Simulation summary

ZrNb2Fe9 (P3m1), (0001) surface, slab: large / r2SCAN / meta-GGA (r2SCAN) adsorption energy for *F: -2.009 eV
IrZn7Ge8As12P4 (P1, #1) / HSEsol / enthalpy of formation: -0.18 eV per atom
K2B4O5(OH)4·H2O (P-1) / r2SCAN / crystallographic density Dx: 2.14 g/cm³ / energy relative to competing phases: -1 meV per atom / cohesive energy of the solid: 5.09 eV per atom
calcium platinum oxide Ca4PtO6 (R-3c, #167) / DD-r2SCANH with spin-orbit coupling / DD-r2SCANH minimum direct gap minus fundamental gap: 0.02 eV